| crystal | symmetry | functional | mean distance from the Ni site to its 13 nearest neighbours [Å] |
|---|---|---|---|
| CoNiGe2 | P2_1, no. 4 | PBEsol | 2.635 |
| NiCoSi2 | P2_1, no. 4 | PBE | 2.557 |
| Ni2GeSi | P21 | PBE | 2.656 |